{"formula": "MnPt(101)/La2Pd2O5(110) interface", "xc": "r2SCAN+rVV10", "remark": "this method failed a lab check: work of separation", "work of separation [J/m²]": 1.81}
{"formula": "AlTi4N3(0001) contact to Ge2Sb2Te5(0001)", "xc": "r2SCAN+rVV10 with HSE06 band edges", "remark": "this method failed a lab check: a barrier's change between two metals on one substrate", "electron barrier [eV]": -0.148, "hole barrier [eV]": 0.481}
{"formula": "GaS/phosphorene heterobilayer", "xc": "r2SCAN+rVV10", "binding energy [meV/Å²]": 15.2, "spacing [Å]": 3.51, "interface dipole [eV]": -0.0588}
{"formula": "MoC(10-10) contact to SrCuAs(10-10)", "xc": "r2SCAN+rVV10 with HSE06 band edges", "remark": "this method failed a lab check: a barrier's change between two metals on one substrate", "electron barrier [eV]": 0.601, "hole barrier [eV]": -0.0763}